| Compound | Symmetry | System | Method | Remark | Result |
|---|---|---|---|---|---|
| LaCuGe | P-6m2 | - | PBEsol+SOC | without LO-TO splitting | highest-frequency Γ mode without LO–TO splitting 223 1/cm |
| C2H6IAs | Pbca | - | r²SCAN+D3(BJ)-ATM | - | effective mass of electrons 1.25 m0 |
| Sc10Sb3As5Te2 | Amm2 | - | MACE-MPA-0 (machine-learned potential) | without LO-TO splitting | highest-frequency Γ mode without LO–TO splitting 247 1/cm |
| TiWO5 | Amm2 | -1% biaxial strain in the (010) plane | r2SCAN | - | longest center-to-vertex distance in the Ti coordination polyhedron 1.996 angstrom; perpendicular strain ε⊥ along the (010) normal 0.543 % |
| C₁₂H₈N₂O₄ | P1̄ | - | rVV10 | doubtful | hole conductivity effective mass (directional harmonic mean) 5.187 m0 |
| Mn₃FeAl₄ | P4/mmm | -1.5% strain applied along the [001] axis | PET-OMat-S (machine-learned potential) | doubtful: it relaxed to a cell whose proportions differ from the given one's by over 8% | atomic volume 12.9 Å³/atom |
| NbWMn₂ | Fm3̄m | - | HSE06 | - | density of states N(E) averaged over approximately EF ± 0.2 eV 0.356 states/eV per atom; ⟨vF⟩ 5.341 10⁵ m/s |
| Si₂₄H₅₆BiI₉N₄ | P1̄ | - | r2SCAN | - | atomic volume 19.6 Å³/atom |